DFT results

[DFT (PBEsol)] CeCo2Al3 (space group P6/mmm): E_form = -0.44 eV/atom
[BEEF-vdW] YZn3Al2 (space group Cmmm): mean density of states in a window of roughly ±0.2 eV centred on E_F = 0.467 states/eV per atom
[r2SCAN+rVV10] hexagonal Nb4Ni3 (space group P6/mmm): atomic volume = 14.5 Å³ per atom
[DFT (r2SCAN)] Cu2HgSiS2TeSe (space group P1), -4.5% biaxial strain in the (001) plane, other dimensions held (remark: doubtful): directionally averaged hole effective mass (harmonic mean) = 0.308 mₑ